Calculated properties

[PBEsol+D3] GaAlNP (P3m1), (11-20) facet, slab thickness = 5.3 Å: electron affinity = 4.41 eV
[DFT-r2SCAN] ordered Cd0.5Zn0.5Te (P3m1), (11-20) facet, slab thickness = 8.8 Å: electron affinity = 3.41 eV
[r2SCAN+rVV10] Sb2Se2Te (R-3m), 2D form, 2-layer slab: electron affinity = 4.59 eV
[r2SCAN+D3(BJ)] ordered In0.5Ga0.5Se (P3m1), 2D form, 3-layer slab (remark: doubtful): electron affinity = 4.33 eV
[DFT-PBEsol] ThTe2I2 (C2/m), 2D form, 2-layer slab: electron affinity = 4.34 eV
[DFT-PBEsol] wurtzite magnesium telluride, (11-20) facet, slab thickness = 16.0 Å: electron affinity = 3.33 eV
[LAK] ordered InTe0.5S0.5, 2D form (remark: doubtful): electron affinity = 3.85 eV
[DFT-PBE] hafnium(IV) oxide, neutral V_O in a sheet, supercell of 36 atoms (remark: doubtful): electron affinity = 3.39 eV
[PBE0@PBE] zinc-blende SnC (F-43m), (110) surface, 3.6 Å film, hydrogen-capped: electron affinity = 1.30 eV
[PBE+D3(BJ)] hexagonal gallium monotelluride, 2D form, layer number N = 1: electron affinity = 3.79 eV
[DFT-PBEsol] In2NP (P3m1), (11-20) facet, slab thickness = 5.7 Å: electron affinity = 4.63 eV
[DFT-PBE] Sc2AlN3 (C2/m), (001) facet, slab thickness = 11.8 Å: electron affinity = 2.79 eV
[PBE+D3(BJ)] Cu2TeS2Se2 (Fmm2), 2D form, layer number N = 1 (remark: doubtful): electron affinity = 5.04 eV
[DFT-PBE] HInO2 (Pmn2_1), (100) facet, slab thickness = 10.0 Å: electron affinity = 4.96 eV
[DFT (LDA)] chromium oxide bromide (Pmmn), 2D form, 2-layer slab: electron affinity = 5.11 eV
[revPBE+D3(BJ)] Al2NP (P3m1), (11-20) surface, 5.2 Å film: electron affinity = 3.96 eV